When a C dangling bond (backed by three Si) with added F near the interface of SiO2 on the polar faces of 4H-SiC (0.9 Å into the 4H-SiC from interface 2, the C face, (000-1), of 4H-SiC against SiO2) is calculated with DFT-r2SCAN (remark: one site in one model; the site was built around H, so may be tight; a lower structure may be missing; not checked against measurements), the binding energy (positive if bound) relative to interstitial F 7.3 Å into the 4H-SiC (Fermi level at the VBM of 4H-SiC) is 3.85 eV, the binding energy (positive if bound) relative to interstitial F 7.3 Å into the 4H-SiC (Fermi level at mid-gap of 4H-SiC) is 3.93 eV and the binding energy (positive if bound) relative to interstitial F 7.3 Å into the 4H-SiC (Fermi level at the CBM of 4H-SiC) is 1.47 eV.